DFT results

| compound | space group | system | theory | ionization energy [eV] |
|---|---|---|---|---|
| PdTe5 | P2/m | (100) surface, 5.1 Å film | hybrid DFT (HSE06) | 5.22 |
| (010) ordered In₀.₅Al₀.₅P₀.₅Sb₀.₅ surface | Cc, monoclinic | thickness t = 12.7 Å | PBEsol+D3(BJ) | 4.90 |
| (001) trirutile ZnTa₂O₆ surface | - | thickness t = 9.2 Å | AM05 | 7.58 |
| CdGeBr₄ | C2/m, monoclinic | 2D form, 1-layer-thick film | N12 | 6.30 |
| K2MnI5 | I4mm | (100) surface, 4.2 Å film | DFT (PBEsol) | 5.52 |
| (111) antifluorite K₂Po surface | - | thickness t = 19.1 Å | hybrid DFT (HSE06) | 3.91 |
| (110) CsAu₂P surface | Cmcm, orthorhombic | thickness t = 8.7 Å | GAM | 3.44 |
| ReTe₂ | P-1, triclinic | 2D form, 1-layer-thick film | HSE06+D3 | 5.02 |